DFT results

aqueous [Ga(C₅H₇O₂)(H₂O)₄]²⁺ ion, octahedral, singlet, ligand bound by 2 carbonyl O; ligand, in any protonation state: acetylacetonate; B3LYP-D4/C-PCM with no outer waters; bond length from Ga to the ligand's carbonyl O: 1.924 Å; length of the shortest Ga–OH₂ bond: 2.014 Å; d_max(Ga–OH2): 2.042 Å